DFT results

formula, space group, case, theory, result
AlBiO3, -, "(100)-oriented film, about 8 Å thick (on the ordered crystal's own axes)", hybrid DFT (HSE06), calculated minimum direct energy gap 3.628 eV
CsKMgPb, Pm, -, hybrid DFT (HSE06), calculated maximum bandgap in the neighbourhood of the Fermi energy 0.236 eV; calculated E_gap (HOMO-LUMO) 0.236 eV
SnIrRuTi, No. 119, "neutral Ru antisite on the Ti site (RuTi), 32-atom cell", r²SCAN+SOC, mean density of states in a window of roughly ±0.4 eV centred on EF 0.371 states/eV per atom
AlWBa2O6, No. 139, -, BEEF-vdW, mean density of states in a window of roughly ±0.4 eV centred on EF 0.470 states/eV per atom